Task: estimate the DFT-HSE06 result for K₂LiGaF₆ (Fm3̄m) (at the lattice parameters of K₂LiAlF₆).
Answer: computed minimum vertical band gap 9.227 eV

Task: estimate the PBEsol+DMFT result for TaRh₂ (P6₃/mmc).
Answer: maximum dynamically screened moment of a d shell in the paramagnetic state 0.088 Bohr magnetons, maximum short-time (τ = 0) d-shell moment 1.252 Bohr magnetons and mass enhancement m*/m 1.088

Task: estimate the DFT-HSE06 result for FeN₄ (P1̄) (ε_biax = -3% in the (001) plane, all other strains zero).
Answer: largest atomic spin magnetic moment 0.001 Bohr magnetons

Q: What does DFT-PBEsol give for SrGa₃Al₄ (P4/mmm)?
A: The elastic stiffness coefficient c33 is 119.9 GPa, the elastic stiffness coefficient c44 is 45.80 GPa, the Poisson's ratio from the Hill-averaged bulk and shear moduli is 0.254, the isotropic aggregate VP is 5.151 km/s, the polycrystalline shear wave velocity is 2.959 km/s and the θD^el is 361.1 K.

Task: estimate the PET-OMat-S (machine-learned potential) result for Sn₃Si₆C (Imm2) ((001) biaxial strain, ε = +3%).
Answer: strain-induced change in total energy 14.43 meV atom⁻¹ and average in-plane normal stress (+ tensile, − compressive) 3.372 GPa

Q: What does r2SCAN-L give for MoAs₂ (P6₃/mmc)?
A: The computed band gap Eg is 0.00 eV.
As measured, MoAs2 (C2/m) has a band gap of 0 eV (a metal, no gap).

Q: What does DFT-HSE06 give for CsRbAu₂O₄ (Amm2) (under an applied pressure of 2 GPa)?
A: The computed band gap Eg is 3.30 eV.

Task: estimate the HSE03 result for Ba₂TaSnO₆ (P4/mmm) (under an applied pressure of 16 GPa).
Answer: N(E) within ~0.2 eV of EF 0.265 states/eV per atom

Task: estimate the DFT-r2SCAN result for BaPdZnAs₂ (I4̄m2).
Answer: D_calc 6.832 g cm⁻³, nearest-neighbor distance averaged over all atoms 2.725 Å, unit cell dimension a 4.237 Å, cell parameter along the c axis 12.43 Å and mean distance d_avg of the 4 nearest atoms from the Pd site 2.546 Å

Task: estimate the DFT-r2SCAN result for Cu₂HgGeS₂Te₂ (Fmm2).
Answer: D_calc 6.181 g cm⁻³, nearest-neighbor distance averaged over all atoms 2.423 Å, unit cell dimension a 8.285 Å, lattice constant b 8.332 Å, cell parameter along the c axis 11.20 Å and mean distance d_avg of the 4 nearest atoms from the Ge site 2.440 Å

Q: What does DFT-PBEsol give for Al3AsSb2 (I-4m2) (+1.5% uniaxial strain along [001])?
A: The strain-induced change in total energy is 1.072 meV atom⁻¹ and the uniaxial normal stress (compression negative) is 0.879 GPa.

Task: estimate the r2SCAN+D3(BJ) result for Zr₂TiSe₄Te₂ (C2/m).
Answer: mean atomic volume 26.4 Å³/atom